DFT-r2SCAN run on baddeleyite (zirconium oxide), Se-on-O substitution, O site with Zr coordination number 3 and average bond distance 2.09 Å, supercell moment 1 μB for charge +1, 0 μB for charge 0 (remark: it has rearranged away from the named sites; one charge is never the lowest (negative U); such values missed their lab check) finished: relaxation energy (charge +1, from the geometry of charge 0) = 0.86 eV, Huang Rhys factor (charge +1, from the geometry of charge 0) = 26, effective phonon energy (charge +1, along the +1/0 configuration coordinate) = 26 meV, relaxation energy (charge 0, from the geometry of charge +1) = 1.06 eV, Huang Rhys factor (charge 0, from the geometry of charge +1) = 30, effective phonon energy (charge 0, along the +1/0 configuration coordinate) = 29 meV